First-principles data

amorphous multicomponent oxide with In, Ga and Zn cations in a mole ratio of 1:3:6, O atom (bonded to 4 Zn at 1.94 to 2.00 Å), defect-free, melt-quenched sample 5 | LAK on r2SCAN geometries (remark: such values missed their lab check; a learned potential made the glass) | quadrupole coupling C_Q of ¹⁷O 1.51 MHz
W(110) with no preadsorbed species, band of the antisymmetric Ru-C stretch of CH2 bonded to C and Ru (mixed with the skeletal bend at C bonded to three C and Ru; torsion of CH3 bonded to C; 2 modes per cell) at the reacting site after the step Ru(dmbd)(CO)3 → Ru(dmbd)(CO)2* + CO* (dmbd = 2,3-dimethylbutadiene), 1.1 nm² per periodic cell | r2SCAN+rVV10 (remark: such values missed their lab check in r2SCAN+rVV10; the product may have lower forms) | harmonic wavenumber of the band's lowest mode 323 cm-1 | harmonic wavenumber of the band's highest mode 334 cm-1
Cl loss from SiHCl3* to give SiHCl2* and Cl* on the Si-terminated (112) facet of tetragonal-phase MoSi2 already carrying 12.1 O adatoms per nm², slab cell with a surface area of 1.24 nm² | r2SCAN+rVV10//rev-vdW-DF2 (remark: the same calculation in rev-vdW-DF2 missed its lab check on clean surfaces' barriers; the surface itself rearranges; the layer has a lower arrangement that the search missed; may include a further rebuilding of the surface; the barrier may be too low, as DFT didn't follow the whole path) | activation barrier from the adsorbed reactant 1.39 eV | reverse activation barrier from the separately adsorbed products 1.45 eV
amorphous ternary oxide containing gallium and zinc in a mole ratio of 5 to 1, Ga atom (neighbours O at 1.81, 1.90, 1.91, 1.94 and 2.15 Å; nearest metal Ga at 2.94 Å; 3.14 Å from the defect) at an O vacancy holding one H (charge 0; as H on metal; the missing O was bonded to 2 Ga and 1 Zn; nearest metals Ga at 1.6 Å, Zn at 2.1 Å, Ga at 2.8 Å, Ga at 3.1 Å and Ga at 3.2 Å) | LAK on r2SCAN geometries (remark: not checked against measurements; a learned potential made the glass; the isotropic part lacks core polarization; this form is never the stable one in HSE06) | isotropic ⁶⁹Ga hyperfine coupling 65.9 MHz | principal ⁶⁹Ga hyperfine value (smallest in size) 64.7 MHz | principal ⁶⁹Ga hyperfine value (middle in size) 65.5 MHz | principal ⁶⁹Ga hyperfine value (largest in size) 67.5 MHz
amorphous multicomponent oxide with In, Ga and Zn cations in a mole ratio of 10:1:1, In atom (bonded to 6 O; 3.25 Å from the defect) at interstitial H (charge -1; as a hydroxyl; nearest metals In at 2.4 Å, In at 2.5 Å, In at 2.7 Å, In at 2.9 Å and Ga at 3.2 Å) | r2SCAN (remark: not checked against measurements; a learned potential made the glass; it may ionize in a larger cell; metals trap two of the electrons, and in HSE06 such forms are almost never as stable as charge +1; includes a lasting rearrangement of the glass; without the cell's charged background, about 0.2 eV higher per unit of positive charge; with the core hole its sign may differ) | initial-state In 1s binding-energy shift (relative to its element's mean in the defect-free film) 0.75 eV | initial-state In 1s binding-energy shift (relative to the same atom without the defect) -0.01 eV
amorphous ternary oxide containing indium and gallium in a mole ratio of 1 to 1, O atom (bonded to 2 In and 1 Ga; 1.90 Å from the defect) at interstitial H (charge -1; as a hydroxyl; nearest metals Ga at 2.4 Å, In at 2.5 Å, In at 2.6 Å, Ga at 3.1 Å and In at 3.2 Å) | LAK on r2SCAN geometries (remark: such values missed their lab check; a learned potential made the glass; metals trap two of the electrons, and in HSE06 such forms are almost never as stable as charge +1; includes a lasting rearrangement of the glass; the sign means little, as η is near 1) | quadrupole coupling C_Q of ¹⁷O 3.45 MHz
acidic Si–O hydrolysis (cluster: Si(OSiH3)(OH)2-OSiH3, model for: SiO2, etchant: aq. H3O⁺), microsolvated by 2 extra waters, 1 mol/L etchant, associative route | ωB97M-V/SMD//B3LYP-D4 (remark: this method missed its lab check; probably too high, as the hydronium must stay beside the bond) | Gibbs energy barrier at 25 °C (largest rise from the reactants or any minimum reached first) 82.8 kJ/mol | log10 of the Eyring rate per bond in s⁻¹ (25 °C, 1 mol/L of etchant) -1.7 | log10 of the second-order Eyring rate constant per bond in L mol⁻¹ s⁻¹ (25 °C, dilute limit) -1.7
amorphous multicomponent oxide with In, Ga and Zn cations in a mole ratio of 1:1:4, Zn atom (bonded to 4 O at 1.92 to 2.14 Å), defect-free, melt-quenched sample 6 | LAK on r2SCAN geometries (remark: such values missed their lab check; a learned potential made the glass) | quadrupole coupling C_Q of ⁶⁷Zn 22.0 MHz
bare Co(0001), ordered monolayer of the phosphonic acid C18H39O3P (R-PO(OH)2 → RPO3H* + ½ H2, R = octadecyl) | BEEF-vdW on rev-vdW-DF2 geometries (remark: not checked against measurements; a small difference, which magnifies errors) | reaction energy per added molecule (on going from 3.17 to 3.81 per nm², negative if favourable) 0.0 eV | reaction energy per added molecule (on going from 3.81 to 4.76 per nm², negative if favourable) -4.0 eV
Sc_Mo defect 0.6 Å beneath the Si-terminated (110) surface of Mo3Si | r2SCAN+rVV10 on rescaled rev-vdW-DF2 geometries (remark: the same calculation in rev-vdW-DF2 missed its lab check on pure metals) | substitution energy (Sc taken from solid Sc, Mo returned to solid Mo) -1.40 eV | segregation energy (from the like site 4.1 Å deep, negative if this site is favored) -1.41 eV
a-HfO2 on a-InGaZnO4, Ga atom (bonded to 5 O at 1.88 to 2.05 Å; 2.4 Å from the defect's centre; 2.6 Å into the amorphous InGaZnO4 from the interface) at an O vacancy (charge +2; 0.9 Å into the amorphous InGaZnO4 from the interface) in a stack | r2SCAN ΔSCF on HSE06 geometries (remark: atoms' shifts narrowly missed their lab check; one small model of the interface; includes a wider rearrangement of the stack) | core-level Ga 2p binding-energy shift (relative to the same atom without the defect) 0.57 eV
parallel bilayer of GaSe-type AlSe on PtSe2 sliding from AbC AbbA to AbC BccB stacking, stacking written from the bottom layer up, anion sites capitalized, lattice mismatch fully accommodated by strain | optB86b-vdW (remark: not checked against measurements) | lattice constant 3.730 Å | change in the electrostatic potential step (vacuum above minus below) -106.6 mV | switchable 2D polarization (half the magnitude of the change in the vertical dipole per area) 0.472 pC/m
monolayer PtSe2 on a polar monolayer of CuBiP2S6, √3×√3 on 1×1 cells, rotated by 30°, the polar layer strained to fit, the polar layer's dipole away from PtSe2, which lies on its side without the Cu | optB86b-vdW (remark: not checked against measurements) | valence band maximum relative to the vacuum above -5.814 eV | conduction band minimum relative to the vacuum above -4.548 eV
HfSiO4 (space group I41/amd, #141), (Si(Hf)–V(Hf)) defect complex, charge -1, spin 1/2, about C1 symmetry, nucleus: Si with 4 O at 1.59 to 1.67 Å, part of the defect, 3.94 Å from the atom with the most spin | r2SCAN on HSE06 geometries (remark: the isotropic part lacks core polarization) | isotropic ²⁹Si hyperfine coupling a 0.03 MHz | axial ²⁹Si hyperfine coupling b (A∥ = a + 2b) -0.20 MHz
initially unpassivated rhodium (100) surface with iodine adsorbed to an areal density of 10.5 atoms/nm², 1.15 nm² slab cell | r2SCAN+rVV10 (remark: a rebuilt layer, which a real surface needn't reach; its electronic state is in doubt; r2SCAN+rVV10's magnetism here may be an artefact; this method missed its lab check on level shifts) | work function 5.70 eV | change in work function from the unmodified surface 0.50 eV
Mo(110) with no preadsorbed species, band of the bend of SiH bonded to three Mo (the higher in wavenumber of 2 such; one mode per cell) at the reacting site before the step SiH3* → SiH2* + H* (earlier: SiH4 dissociates at its bond to H), 1.1 nm² per periodic cell | PBEsol (remark: such values missed their lab check in r2SCAN+rVV10) | harmonic wavenumber 616 cm-1